## ZB gallium arsenide, nearest-neighbor Ga_As–N_As pair, charge -1, spin 1/2, about C1 symmetry, nucleus: As with 4 Ga at 2.45 to 2.50 Å, 4.0 Å from the atom with the most spin
PBEsol on HSE06 geometries results
quadrupole coupling eQVzz/h of ⁷⁵As: -14.9 MHz
net spin on the atom (in its Voronoi cell): 0.050 electrons